Crystal & Theory & Remark & Conduction offset (film less substrate) [eV] \\
\hline
SnS(100)/Ca$_3$BiN(110) heterojunction & r2SCAN+rVV10 with HSE06 band edges & this method missed its lab check & -0.53 \\
Na$_3$AgO$_2$(001)/Bi$_2$SiO$_5$(100) heterojunction & r2SCAN+rVV10 with HSE06 band edges & this method missed its lab check & 0.58 \\
Fm-3m PbSe(110) on F-43m ZnS(110) & r2SCAN+rVV10 with HSE06 band edges & this method missed its lab check & -2.01 \\
InGaP$_2$(001) [zincblende (100)]/MgGeP$_2$(001) heterojunction & HSE06 & not checked against measurements & -0.01 \\
I-43d Bi4Si3O12(110) on F-43m SiC(110) & r2SCAN+rVV10 with HSE06 band edges & this method missed its lab check & 0.33 \\
I4/mmm Bi2O2Se(103) on R-3m NaInSe2(10-14) & r2SCAN+rVV10 with HSE06 band edges & - & -0.80 \\
cubic GaN(110)/PbSe(110) heterojunction & r2SCAN+rVV10 with HSE06 band edges & this method missed its lab check & 1.53 \\
Bi$_4$Ge$_3$O$_{12}$(110)/Sr$_2$GeSe$_4$(100) heterojunction & r2SCAN+rVV10 with HSE06 band edges & this method missed its lab check & 0.81 \\